When N at an interstitial site in 4H-SiC (4H polytype, neutral, 1 unpaired electron, 1e20 defects/cm³) is calculated with HSE06 (partly with r2SCAN force constants) + T-matrix and Boltzmann transport (remark: the same calculation in r2SCAN missed its lab check; leaves out scattering by the defect's spin or reorientation; from a small supercell, whose images affect the defect strongly), the phonon thermal conductivity normal to the c-axis at 300 K is 255 W m-1 K-1 and the lattice thermal conductivity along the c axis at 300 K is 214 W m-1 K-1.